When wurtzite GaN with Sc on 8.33% of the cation sites ((0001) film at +3% biaxial strain, one quasi-random Ga44Sc4N48 cell, single domain) is calculated with DFT (PBEsol) (remark: the same calculation in r2SCAN+rVV10 missed its lab check), the clamped-film piezoelectric coefficient d33,f along the film normal is 5.35 pm/V.
When o-HfO2 (Pca2₁, polar) ((001) layer strained biaxially by -2%, no domain walls, long axis as 1 and polarization direction as 3, fluorite taken as the nonpolar reference) is calculated with r²SCAN+rVV10 (remark: not checked against measurements), the clamped-film piezoelectric coefficient d33,f along the film normal is -1.87 pm/V.
We ran r²SCAN+rVV10 on Zr-substituted wurtzite AlN (cation-site fraction 6.25%) with compensating cation vacancies (cation-site fraction 2.08%) ((0001)-oriented film at 0% biaxial strain, single Al44Zr3N48 special quasirandom structure, monodomain) (remark: this method missed its lab check) and found that its clamped-film piezoelectric coefficient d33,f along the film normal is 6.53 pm/V.
We ran DFT-LDA on wurtzite AlN with Y on 8.33% of the cation sites ((0001) film at +3% biaxial strain, one quasi-random Al44Y4N48 cell, single domain) (remark: the same calculation in r2SCAN+rVV10 missed its lab check) and found that its clamped-film piezoelectric coefficient d33,f along the film normal is 10.67 pm/V.